{"compound": "the reaction AlH(CH3)Cl* → Al(CH3)Cl* + H* on Al/Ir-terminated IrAl(110)", "method": "optB88-vdW//rev-vdW-DF2", "remark": "the same calculation in rev-vdW-DF2 missed its lab check; a bond is so stretched that an adsorbate may be little more than its pieces; no saddle was found on the path", "top of the proposed energy profile, referenced to the adsorbed reactant [eV]": 0.23}
{"compound": "amorphous-phase In₂O₃", "system": "In atom (bonded to 6 O at 2.11 to 2.24 Å), defect-free, quenched sample 3", "method": "r2SCAN meta-GGA", "remark": "such values missed their lab check, which had only other elements; a learned potential made the glass", "quadrupole coupling constant C_Q of ¹¹⁵In [MHz]": 104, "EFG tensor asymmetry": 0.27}
{"compound": "dissociation of adsorbed SiH₂N(C(CH₃)(NCH(CH₃)₂))(CH(CH₃)₂) into adsorbed iPr-amd and adsorbed SiH₂ on Co/Si-terminated CoSi(100)", "system": "iPr-amd: N,N'-diisopropylacetamidinate", "method": "optB88-vdW//rev-vdW-DF2", "remark": "the same calculation in rev-vdW-DF2 missed its lab check", "E_a from the adsorbed reactant [eV]": 0.36}
{"compound": "hydroxylated (0001) surface of wurtzite ZnO, bearing 5.6 bridging OH per nm², after uptake of 1.8 HCl per nm²", "system": "1.08 nm² cell", "method": "r2SCAN+rVV10", "remark": "a rebuilt layer, which a real surface needn't reach; the polar slab has an unscreened field", "vacuum-referenced valence-band maximum (VBM) of the slab [eV]": -5.70, "CBM of the slab vs. vacuum [eV]": -4.02}
{"compound": "a-In-Zn-O (cation ratio In:Zn = 1:5)", "system": "O atom (bonded to 3 In and 1 Zn; 2.89 Å from the defect) at an O vacancy holding two H (charge +2; as one H on metal and a hydroxyl; the missing O was bonded to 1 In and 3 Zn; nearest metals Zn at 1.9 Å, Zn at 2.2 Å, In at 2.3 Å, Zn at 2.8 Å and Zn at 3.1 Å)", "method": "HSE06 on r2SCAN geometries", "remark": "such values missed their lab check; a learned potential made the glass", "¹⁷O NMR quadrupolar coupling parameter C_Q [MHz]": 3.16}
{"compound": "reaction RuO(dmbd)* → RuO* + dmbd* on Ru(10-11)", "system": "dmbd: 2,3-dimethylbutadiene", "method": "r2SCAN+rVV10//rev-vdW-DF2", "remark": "this method puts whole depositions too far uphill", "ΔE of reaction with adsorbates at infinite separation [eV]": -0.15}
{"compound": "B substituting for Si at the Σ5 (310)[001] symmetric tilt grain boundary in fluorite NiSi2", "system": "one solute atom per 0.92 nm²", "method": "DFT (PBEsol)", "remark": "not checked against measurements", "ΔE_seg for the lowest-energy segregation site, bulk NiSi₂ substitutional reference (negative = attractive) [eV]": -0.94}
{"compound": "m-phase ZrO₂ (P21/c), La dopant at 6.25% of cation sites, O vacancies at 1.56% (charge-compensating) and 1.56% (uncompensated) of O sites", "system": "stress-free, one quasi-random Zr30La2O62 cell", "method": "DFT (PBEsol)", "remark": "not checked against measurements; the gap is narrow, which makes responses unsure", "mean static dielectric constant at fixed strain": 23.4, "orientationally averaged ε_∞": 6.62, "smallest principal value of ε_r^S (static)": 18.6, "intermediate principal clamped static permittivity ε^S": 23.8, "highest principal static k value at fixed strain": 27.7}
{"compound": "NH₂NH* → NH₂N* + H* on the N-terminated ε-TaN(101̄1) surface", "method": "r2SCAN+rVV10//rev-vdW-DF2", "remark": "the same calculation in rev-vdW-DF2 missed its lab check", "E_a from the adsorbed reactant [eV]": 0.91}
{"compound": "hexagonal AlN", "space_group": "P6₃mc", "system": "recoil event initiated on the nitrogen sublattice, wurtzite structure, bonded to 4 Al, 192-atom cell at 0 K, kicked along [0.19 0.81 -1 0.17], 14° from pointing at a bonded neighbour, on a line that passes 0.4 Å from the Al atom 1.8 Å ahead, one trajectory after a recoil of 61.6 eV", "method": "r2SCAN molecular dynamics", "primary knock-on atom (PKA) kinetic energy E_k at a simulation time of 292.14 fs [eV]": 0.08}
{"compound": "Ge(111), with one Cl on each top Ge atom", "system": "etch step (*Ge)2GeCl2 + HCl(g) → (*Ge)GeCl3 + *GeH (HCl breaking the Ge-Ge back bond; once the site has reacted with 1 HCl), 1.25 nm² cell", "method": "r2SCAN+rVV10", "remark": "not checked against measurements; includes the strain of a crowded layer; other bonds change too; the product isn't quite the equation's", "reaction energy from the separated reactants to the product [eV]": -0.02}
{"compound": "polar orthorhombic (Pca21) Hf0.5Zr0.5O2 with Y on 12.5% of the cation sites and Nb on 12.5% of the cation sites", "system": "stress-free, one quasi-random Hf12Zr12Y4Nb4O64 cell", "method": "r2SCAN+rVV10", "ECN(Nb)": 6.3, "average bond distance of Nb to its bonded neighbors [Å]": 2.036, "ECN(O)": 3.3, "average bond distance of O to its bonded neighbors [Å]": 2.130}
{"compound": "a-Si₃N₄ surface at coverages of 4.3 nm⁻² for NH₂ and 4.3 nm⁻² for NH", "system": "etch step (*N)3Si(NH2) + HF(g) → (*N)2SiF(NH2) + *NH (HF breaking the Si-N back bond), at the Si that starts bonded to N at 1.73, N at 1.73, N at 1.79 and N at 1.79 Å, whose 1.79 Å bond breaks, 1.16 nm² cell", "method": "r2SCAN+rVV10", "remark": "its edge-sharing tetrahedra may be unusually reactive; one patch of a glass that a learned potential made; one site of one small amorphous model; the surface is metastable, as it has a lower form", "Δμ_z per cell (surface with adsorbed products − initial surface, z pointing out of the surface) [e Å]": 0.05}
{"compound": "gas-phase reaction of IrCl(CO)₃ with NH₃ giving the oxidative-addition product IrH(NH₂)Cl(CO)₃", "method": "CCSD(T)//ωB97X-D3(BJ)", "remark": "the same calculation in ωB97M-V missed its lab check on transition metals' reaction enthalpies", "ΔH_rxn at 298 K [kJ mol⁻¹]": 57.0}
{"compound": "Os2Al3", "space_group": "I4/mmm", "system": "interstitial Al", "method": "DFT (PBEsol)", "remark": "the same calculation in r2SCAN missed its lab check on diffusion in compounds; uses lower magnetic states in which it wasn't relaxed", "in-plane migration energy E_m (⊥ c) [eV]": 0.01, "E_a for diffusion in the a–b plane, formation energy included, stoichiometric material at 300 °C [eV]": 5.15}
{"compound": "amorphous InGaZnO4 (cooled at 270 K/ps)", "system": "O atom (neighbours Ga at 1.88 Å (which has 5 O), In at 2.15 Å (5 O), Ga at 2.15 Å (5 O); 2.63 Å from the defect) at an O vacancy holding one H (charge +1; as H on metal; the missing O was bonded to 1 In, 1 Ga and 2 Zn; nearest metals Ga at 1.9 Å, In at 2.2 Å, Zn at 2.3 Å, Zn at 2.5 Å and Zn at 3.6 Å)", "method": "r2SCAN meta-GGA", "remark": "such values missed their lab check; a learned potential made the glass; includes a lasting rearrangement of the glass", "¹⁷O NMR quadrupolar coupling parameter C_Q [MHz]": 5.03, "EFG tensor asymmetry": 0.41}
{"compound": "reaction Mo(N(CH3)2)(NH)* → Mo(N(CH3)2)N* + H* on Mo/N-terminated β-Mo2N(001)", "method": "optB88-vdW//rev-vdW-DF2", "remark": "this method puts whole depositions too far uphill", "ΔE of reaction with adsorbates at infinite separation [eV]": 0.21}
{"compound": "the aqueous cleavage of the Si-C bond of Si(OH)3-CH=CH2 (a cluster model of a low-k film, as made or after a plasma) by HF2⁻", "system": "3 further explicit waters, etchant at 1 mol/L, associative path", "method": "DLPNO-CCSD(T)/CBS//B3LYP-D4 plus ωB97M-V/SMD solvation", "remark": "this method missed its lab check", "ΔG‡(25 °C, largest rise from reactants or any earlier minimum) [kJ mol⁻¹]": 123.5, "lg(k/s⁻¹) per bond from Eyring theory at 25 °C and c(etchant) = 1 mol/L": -8.9}
{"compound": "third intermediate in the aqueous cleavage of the Si-N bond of Si(NH2)2(OH)-N(SiH3)2 (a cluster model of silicon nitride) by HF2⁻", "system": "3 further explicit waters, etchant at 1 mol/L, associative path; at this point: adduct", "method": "ωB97M-V/SMD//B3LYP-D4", "Wiberg index of the scissile Si–N bond to the leaving group": 0.39, "IAO atomic charge at the Si centre [e]": 1.78, "q_IAO(leaving N) [e]": -1.12, "Si–F Wiberg index for the newly created bond": 0.54}
{"compound": "amorphous In-Ga-Zn-O (In:Ga:Zn = 2:1:1)", "system": "O atom (bonded to 2 In and 2 Zn; 2.71 Å from the defect) at interstitial H (charge -1; as a hydroxyl; nearest metals Zn at 2.5 Å, Ga at 2.8 Å, In at 2.8 Å, In at 3.0 Å and In at 3.0 Å)", "method": "HSE06 on r2SCAN geometries", "remark": "such values missed their lab check; a learned potential made the glass; it may ionize in a larger cell; metals trap two of the electrons, and in HSE06 such forms are almost never as stable as charge +1", "¹⁷O NMR quadrupolar coupling parameter C_Q [MHz]": -3.32}
{"compound": "reaction ReO₂F₂(g) + e⁻ → ReO₂F⁺(g) + F⁻(g) + e⁻", "method": "ωB97M-V//ωB97X-D3(BJ)", "remark": "not checked against measurements", "0 K thermochemical limit for the reaction [eV]": 11.14}
{"compound": "surface reaction CNC(CH₃)NC(ads) + O(ads) → CNC(CH₂)NC(ads) + OH(ads) on Rh(111)", "method": "optB88-vdW//rev-vdW-DF2", "remark": "the same calculation in rev-vdW-DF2 missed its lab check", "activation energy relative to the separately adsorbed reactants [eV]": 1.59}
{"compound": "the gas-phase dissociative ionization e⁻ + Ru(cod)(CO)2 → Ru(CO)2 + cod⁺ + 2 e⁻", "system": "cod: 1,5-cyclooctadiene", "method": "ωB97M-V//ωB97X-D3(BJ)", "remark": "not checked against measurements", "0 K thermochemical limit for the reaction [eV]": 11.19}
{"compound": "hydroxylated monoclinic HfO2(-111), with 2.3 terminal OH and 2.3 bridging OH per nm²", "system": "surface O atom (bonded to H and 2 Hf, and to Hf of the adsorbate; 0.5 Å below the adsorbate-free surface's top heavy atom) beside reacted HfI4 (split into HfI3 (on Hf and O) and I (on Hf)), coverage 0.76 per nm²", "method": "r2SCAN+rVV10", "remark": "other products may be lower", "internuclear distance of the oxygen-hydrogen bond [Å]": 0.97, "smallest bond length d(O–Hf) [Å]": 2.30, "length of the longest oxygen–hafnium bond [Å]": 2.36, "interatomic distance of the O-Hf bond (substrate to adsorbate) [Å]": 2.24}
{"compound": "gas-phase reaction chd → cyclo[CH2CHCHCHCHCH] + H", "system": "chd: 1,3-cyclohexadiene", "method": "r2SCAN+rVV10//PBE0-D3(BJ)", "enthalpy of reaction at 298 K [kJ mol⁻¹]": 284.4}
{"compound": "CHOH* → COH* + H* on the Si-terminated tetragonal WSi₂(112) surface", "method": "rev-vdW-DF2", "remark": "not checked against measurements; the surface itself rearranges", "ΔE of reaction with adsorbates at infinite separation [eV]": 0.01}
{"compound": "gas-phase negative-ion formation process SO + e⁻ → O + S⁻", "method": "r2SCAN-D4//ωB97X-D3(BJ)", "remark": "not checked against measurements", "0 K thermochemical limit for the reaction [eV]": 3.52}
{"compound": "Pca2₁ ZrO₂ with Y on 3.12% and Ta on 3.12% of the cation sites", "system": "stress-free, one quasi-random Zr30YTaO64 cell, single domain, axis 1 the long one and 3 along the polarization as counted from fluorite", "method": "r2SCAN meta-GGA", "remark": "not checked against measurements", "piezoelectric strain constant d33 [pm/V]": -2.0, "piezoelectric strain constant d31 [pm/V]": -4.4, "piezoelectric strain constant d32 [pm/V]": -2.8, "piezoelectric strain constant d15 [pm/V]": -3.9, "piezoelectric strain constant d24 [pm/V]": 8.8, "effective thin-film piezoelectric constant d33,f, clamped in plane, along c [pm/V]": -4.06}
{"compound": "H₂O₂(ads) on surface-fluorinated monoclinic-phase ZrO₂(1̄11) with 18.0 F per 100 Å²", "system": "coverage 0.75 per nm², intact", "method": "r2SCAN+rVV10", "remark": "the surface is metastable, as it has a lower form; a bond of the surface opens", "deformation energy of the substrate [eV]": 0.44, "distortion energy of the adsorbate, E_dist,ads [eV]": 0.04, "interaction energy of the deformed adsorbate and surface [eV]": -1.56, "non-local dispersion part of the adsorption energy [eV]": -0.21, "change in zero-point vibrational energy on adsorption [eV]": 0.08, "highest normal-mode wavenumber of the adsorbate in the harmonic approximation [cm-1]": 3719}
{"compound": "vapor-phase elimination of atomic Cl from PtCl₃ to give PtCl₂", "method": "r2SCAN-D4//ωB97X-D3(BJ)", "remark": "not checked against measurements", "bond dissociation energy D_0 [eV]": 2.00}
{"compound": "[NbF₄(OH)(H₂O)] = [NbOF₄(H₂O)]⁻ + H⁺ in aqueous solution", "method": "DLPNO-CCSD(T)/CBS//B3LYP-D4 plus ωB97M-V/SMD solvation with no outer waters and a literature proton hydration energy", "remark": "the same calculation in ωB97M-V/SMD missed its lab check; the method's mean absolute error on like measurements is 4.4 log units", "acid ionization constant (pK_a) at 25 °C": -9.7}
{"compound": "lone vanadium atom on a free-standing one-layer 1H-TaS₂ membrane with one vacant S column (two S atoms missing)", "method": "RPBE on rev-vdW-DF2 geometries", "remark": "not checked against measurements; assumes that the spin changes freely", "penetration barrier through the sheet from the landing site [eV]": 2.31}